Formula	Symmetry	System	Theory	Remark	Result
AlN(10-10) surface with every topmost Al capped by one NH2 and every topmost N by one H	-	surface N atom (bonded to 3 Al, and to Al of the adsorbate; 1.7 Å below the adsorbate-free surface's top heavy atom) beside the adsorbed product of the step N-H* + AlMe2Cl → N-AlMeCl* + CH4, areal coverage of 1.08 per square nanometer	PBEsol ΔSCF on r2SCAN+rVV10 geometries	its lab check passed, but had no case like this; the product may have lower forms	binding energy Eb of the nitrogen 1s level with respect to the vacuum level of the surface without adsorbates (calibrated to one measured line) 401.14 eV; ΔBE(N 1s) vs. the substrate peak 0.19 eV
the (101)[010] symmetric tilt grain boundary in rutile TiO2	-	-	DFT-HSE06	from thin grains and few k-points, so it can be tenths of an eV off; may depend on the cell's size; a lower structure may exist	calculated bandgap 3.54 eV; highest occupied level minus bulk valence band maximum -0.06 eV; lowest unoccupied level with respect to the bulk conduction band bottom 0.07 eV
Langmuir–Hinshelwood step Al(CH3)3Cl* + Rh(CO)2* → Al(CH3)2Cl* + Rh(CH3)(CO)2* on Rh(111)	-	-	harmonic transition-state theory on RPBE//rev-vdW-DF2	the barrier may be too low, as DFT didn't follow the whole path; only an estimate, as no saddle converged	log10 of the reverse rate constant in s⁻¹ at 300 °C, per site at unit coverages 2.6
Mo((CH3)3CN)2(N(CH3)2) adsorbed on Mo(111)	-	-	r2SCAN+rVV10//rev-vdW-DF2	the same calculation in rev-vdW-DF2 missed its lab check	formation energy relative to Mo(s), CH4(g), NH3(g) and H2(g) 4.05 eV
beta-Ga2O3	C2/m	vacancy of Ga next to interstitial H, charge -1, at a 4-fold site of Ga, Cs symmetry, local vibrational mode: the 2nd highest of 2, a bend or wag of H across its bond to O	HSE06 at r2SCAN's lattice	-	harmonic wavenumber 954 1/cm
ZrO2	Pca2_1	Pt at an interstitial site	G0W0@r2SCAN + r2SCAN relaxation energies	a lower state may be missing; spin-orbit coupling matters here, and is left out; less sure for a partly filled d or f shell; the host's gap may be too narrow; not converged with the cell's size; not checked against measurements	(+2/0) thermodynamic transition level above the valence band edge 2.89 eV
wurtzite-type Al0.75Sc0.25N doped with beryllium on 8.33% of the cation sites and oxygen on 8.33% of the anion sites	-	zero stress, one Al32Sc12Be4N44O4 special quasirandom structure (SQS)	r2SCAN+rVV10	-	density ρ 3.306 g cm⁻³; effective polar phonon frequency perpendicular to the c axis 618 1/cm; effective frequency of polar phonons polarized along c 512 1/cm
GaN	-	Al at an interstitial site	DFT-HSE06	this charge state isn't settled	distance between Al and its nearest neighbor N in the +3 charge state 1.89 angstrom; distance between Al and its nearest neighbor N in the +1 charge state 1.91 angstrom
aqueous-phase Ta–O bond scission in the Ta2O5 cluster model TaO(OH)2-OTaO(OH)2 by HO2⁻ without O–O cleavage in the anion	-	1 M etchant, 3 more waters treated explicitly, bond from the metal to the incoming group forms first	ωB97M-V/SMD//B3LYP-D4	this method missed its lab check; rough, as its top isn't a saddle; the metal has fewer neighbors than in many solids, so may react far more easily than its film; the metal may hold too few waters; ωB97M-V's barriers on metals are below measured ones; forms with a further bridge, which can be much lower, were left out	gas-phase ΔEel part of the activation Gibbs energy at 25 °C 57.2 kJ mol⁻¹; continuum solvation component of the Gibbs free energy barrier at 25 °C 23.6 kJ mol⁻¹; zero-point vibrational energy (ZPVE) contribution to the Gibbs energy of activation at 25 °C -11.1 kJ mol⁻¹; thermal enthalpy part of the Gibbs energy barrier at 25 °C 2.3 kJ mol⁻¹; entropy correction (-TΔS) to the Gibbs activation energy at 25 °C -6.6 kJ mol⁻¹
sublimation Ga2(NEt2)2(tBu)2Cl2(s) → Ga2(NEt2)2(tBu)2Cl2(g)	-	crystal of discrete molecules packed in P-1, 1 f.u. in the primitive cell	rev-vdW-DF2	this method missed its lab check on differences between like compounds; probably too high, as the crystal has no thermal expansion or disorder; a very soft mode may overstate the entropy and pressure	entropy of sublimation at 298 K and 1 bar 238 J/(mol K)
non-crystalline SiCN hydrogenated to 39 at.% H (cell formula Si36N22C28H54)	-	one Cl2 molecule, most stable location in one simulation box, center-to-nearest-atom distance in undisturbed glass: 2.69 Å, shortest contact: Cl···H 2.37 Å	PBE0-D3(BJ) on r2SCAN+rVV10 geometries	not checked against measurements; the glass is a bond-switching model; for the intact gas, which may also react with the glass	incorporation energy E_inc (free-gas reference, negative means bound) -0.35 eV
amorphous In-Ga-Zn oxide (In:Ga:Zn = 2:1:1)	-	O atom (bonded to 2 In and 1 Ga; to 2 In, 1 Ga and 1 Zn without the defect; 3.15 Å from the defect) at interstitial H (charge -1; as a hydroxyl; nearest metals In at 2.6 Å, In at 2.7 Å, Zn at 2.8 Å, Ga at 2.8 Å and Zn at 3.2 Å)	DFT-r2SCAN	such values missed their lab check; a learned potential made the glass; it may ionize in a larger cell; metals trap two of the electrons, and in HSE06 such forms are almost never as stable as charge +1; the sign means little, as η is near 1	C_Q (e²qQ/h) of ¹⁷O 4.21 MHz; electric-field-gradient (EFG) asymmetry η 0.98
a-InZnO (In:Zn = 1:1)	-	hydroxyl's O at interstitial H (charge +1)	HSE06 on r2SCAN geometries	such values missed their lab check; a learned potential made the glass; some sites aren't minima in HSE06; most sites include a lasting rearrangement of the glass	average absolute ¹⁷O quadrupole coupling constant C_Q for 15 sites 4.66 MHz; smallest absolute ¹⁷O quadrupole coupling constant C_Q among 15 sites 2.03 MHz; largest absolute ¹⁷O quadrupole coupling constant C_Q among 15 sites 6.94 MHz; variability (1 SD) in the magnitude of the ¹⁷O QCC (C_Q) across 15 sites 1.41 MHz; 5-site mean of the magnitude of C_Q = eQV_zz/h for O-17 bound to 2 In and 1 Zn 4.39 MHz; size of the quadrupole coupling C_Q of ¹⁷O (mean over the 4 sites where it's bonded to 3 In) 4.82 MHz
unpassivated clean GaP(110) surface	-	reaction As (adatom) + P (top layer) → As (top layer) + P (adatom) (an adatom's exchange into the top layer), A = 1.25 nm² per surface cell	transition-state theory on HSE06-D3(BJ)//r2SCAN+rVV10	not checked against measurements; a lower path may exist	log k (base 10, s⁻¹), 400 °C 3.8; log k (base 10, s⁻¹), 550 °C 5.4; log k (base 10, s⁻¹), 700 °C 6.5
SiI2OC(CH3)(CHC(CH3)(O))(a) → acac(a) + SiI2(a) on NiSi (111) with Ni/Si termination	-	acac: acetylacetonate	RPBE//rev-vdW-DF2	not checked against measurements; the surface itself rearranges; a bond is so stretched that an adsorbate may be little more than its pieces	reaction energy at infinite separation of the adsorbed species -0.32 eV
HfZrO4	Pc	Si on Hf's site next to interstitial H, polar orthorhombic phase, Hf and Zr in alternate (001) planes, charge -1, C1 symmetry, local vibrational mode: the 2nd highest of 6, a bend or wag of H across its bond to Si	DFT-r2SCAN	-	mode kinetic energy fraction on the defect H 0.84; fractional contribution to the kinetic energy of the mode from one oxygen atom located 1.66 Å from the defect silicon 0.06; fractional contribution to the kinetic energy of the mode from one oxygen atom located 1.64 Å from the defect silicon 0.06
RuAl	Pm-3m	free-standing (110) nanofilm (thickness 0.63 nm), 3 layers of atoms, upper face decorated with ordered hydrogen adatoms (7.9 nm⁻²), J ∥ [1-10], T = 300 K	RPBE on rescaled r2SCAN geometries	not checked against measurements; functionals differ widely on its moments	width-normalized ballistic conductance at ΔEF = -0.2 eV 6.76 G₀/nm; width-normalized ballistic conductance at ΔEF = -0.1 eV 5.89 G₀/nm; width-normalized ballistic conductance at ΔEF = +0.1 eV 5.99 G₀/nm; width-normalized ballistic conductance at ΔEF = +0.2 eV 5.74 G₀/nm
free-standing 2H-MoSe2 monolayer with In at the Se site	-	-	DFT-HSE06	not checked against measurements	E_form of the neutral defect relative to elemental solid In and solid Se 2.90 eV
elementary step *C6H6 → *cyclo[CCHCHCHCHCH] + *H on the Ru(0001) facet	-	-	RPBE//rev-vdW-DF2	not checked against measurements	reaction energy at infinite separation of the adsorbed species 0.34 eV
W(110) surface, no adsorbates or surface termination groups	-	reaction N2H4 → NH2* + NH2* (dissociative adsorption), A = 1.13 nm² per surface cell	transition-state theory on RPBE//r2SCAN+rVV10	r2SCAN+rVV10 missed its lab check on barriers	log10(k/s⁻¹) from the adsorbed state at 100 °C 11.1; log10(k/s⁻¹) from the adsorbed state at 200 °C 11.6; log10(k/s⁻¹) from the adsorbed state at 300 °C 11.9; log10(k/s⁻¹) from the adsorbed state at 400 °C 12.2
gas-phase abstraction Ir(MeCp)(cod) + CH3 → Ir(cyclo[C(CH2)CHCHCHCH])(cod) + CH4	-	cod: 1,5-cyclooctadiene	PBE0-D3(BJ)//ωB97X-D3(BJ)	the same calculation in ωB97M-V missed its lab check on activation energies	activation enthalpy at 298 K relative to the separated reactants on the doublet surface 27.7 kJ mol⁻¹
methylated a-SiO2 (SiOCH model) with 2.8 Si-CH3 and 1.4 OH per nm²	-	reaction O-H* + APTES → O-Si(OEt)2(C3H8N)* + EtOH (APTES = (3-aminopropyl)triethoxysilane), cell footprint 1.45 nm², gas pressure set to 10 Pa	transition-state theory on r2SCAN+rVV10	this method missed its lab check on sticking probabilities; one patch of a glass that a learned potential made; the slab may have a lower form	base-10 logarithm of the per-site net rate in s⁻¹ at 150 °C, assuming no competing reactions -3.6; base-10 logarithm of the per-site net rate in s⁻¹ at 250 °C, assuming no competing reactions -4.0; base-10 logarithm of the per-site net rate in s⁻¹ at 350 °C, assuming no competing reactions -4.3; base-10 logarithm of the per-site net rate in s⁻¹ at 450 °C, assuming no competing reactions -4.5
porous carbon-doped oxide (SiCOH) with a methyl-to-silicon ratio of 2:3 (Si27C18O45H54 supercell)	-	one CO molecule, at the limiting aperture of a single model cell, centered 3.02 Å from the closest atom of the undeformed glass, with a nearest contact of 2.97 Å from diffusant O to network H	r2SCAN+rVV10	not checked against measurements; the glass is a bond-switching model; a lower path may be missing; the top is approximate, as no saddle converged	permeation energy barrier ΔE_perm (top of the easiest pathway through the glass, with the free gas as zero) -0.11 eV; bottleneck energy of the easiest diffusion path through the glass, relative to the most stable site 0.12 eV; ZPE correction to the activation energy of permeation 0.01 eV
amorphous 5:1:6 indium-gallium-zinc oxide	-	O atom (neighbours Ga at 1.91 Å (which has 4 O), Zn at 2.01 Å (4 O), In at 2.26 Å (5 O), In at 2.28 Å (5 O); 2.14 Å from the defect) at an O vacancy (charge +2; the missing O was bonded to 1 In, 1 Ga and 2 Zn; nearest metals Zn at 2.0 Å, Ga at 2.1 Å, In at 2.3 Å, Zn at 2.8 Å and Zn at 3.0 Å), spectrum broadened by 1 eV, photon energies calibrated using the experimental ZnO peak	LAK with a full core hole on r2SCAN geometries	not checked against measurements; a learned potential made the glass	O K-edge absorption cross section at the 1st of 2 peaks 1.11 Mb; maximum cross-section σ_max of O K-edge absorption peak 2 of 2 0.71 Mb